Formula; Symmetry; System; Method; E_f [eV per atom]; lab value
Br2Cd; R-3m; -; r2SCAN+rVV10; -1.05; Br2Cd (hexagonal): formation enthalpy = -316.2 kJ/mol (298 K)
Lu2Se3; Fddd; -; r2SCAN+rVV10; -2.10; -
Nb2O10Ra5; C2; -; r²SCAN; -2.96; -
Ba2Rh7Y2; P-3m1; -; PBE; -0.42; -
CsSbO3; P-31c; -; rev-vdW-DF2; -1.64; -
AlHO2; Pmn21; -; r²SCAN; -2.47; AlHO2 (boehmite, Cmcm): formation enthalpy = -987.4 kJ/mol (298 K)
BeGa2Se4; P-42m; -; HSE06+D3; -0.77; -
GeLi2MgO4; Pc; -; r²SCAN; -2.36; -
Co3ReSi4; R3; -; r²SCAN; -0.38; -
Ac3Sn; Pm-3m; -; PBE; -0.34; -
BaIrOsPa; Pmmn; -; r²SCAN; -0.32; -
AlMo2O8Rb; R-3; -; r²SCAN; -2.42; -
LaMgSnSb; P4/nmm; -; r²SCAN; -0.79; -
MoNaO6P; Fddd; -; r²SCAN; -2.26; -
double perovskite Ca2GaO6Ta; -; -; r²SCAN; -3.05; -
Cu2Th; P6/mmm; -; r²SCAN; -0.18; -
HfNF; P21/c; -; r²SCAN; -2.85; -
Lu5Pt2Sn; I4/mcm; -; r²SCAN; -0.99; -
ReSeTe; F-43m; -; r2SCAN+rVV10; -0.31; -
Li2ZnIn2O5; Cm; -; r²SCAN; -1.85; -
Al3La6Ni4RuSn; P-6m2; -; r²SCAN; -0.53; -
Dy5Pd2Tl; I4/mcm; -; r²SCAN; -0.64; -
Cu2HfI6; P-3; -; rev-vdW-DF2; -0.51; -
ordered Sc0.25Ga0.75N; Pmn21; -; r²SCAN; -0.92; -
AcRuSb2; P4/nmm; -; r²SCAN; -0.76; -
ordered Rb0.5K0.5NbN2; Pbca; -; r²SCAN; -1.00; -
PtGaSi; F-43m; -; r²SCAN; -0.54; -
Nb3Sb4TiW; Cm; -; PBE; -0.23; -
Pd3Ga7; Im-3m; no spin; r²SCAN; -0.42; -
AcO3Sc; Pnma; -; r²SCAN; -3.82; -
SrCuSb; P63/mmc; -; r2SCAN+rVV10; -0.83; -
O6SrTa2; P-31m; -; r²SCAN; -3.27; -